DFT results

crystal & space group & system & functional & remark & density of states within about 0.4 eV of the Fermi level [states/eV per atom] \\
\hline
alpha′-Ag3In & Pm-3m & Rh substituting for Ag, 1 in 24 & PBEsol & doubtful: the average over energy may be far from the value at the Fermi level itself, and can even change the other way & 0.338 \\
keithconnite (Pd20Te7) & - & Br dopant on a Te site (12-fold site), 1-in-14 replacement & SCAN+rVV10 & - & 0.442 \\
La1 Mg4 Y1 & F-43m & - & r2SCAN & - & 0.927 \\
Sb1 Se3 Te4 Y8 & R-3m & S dopant on a Te site (site 1 of 2), 1-in-8 replacement & mBEEF & - & 0.441 \\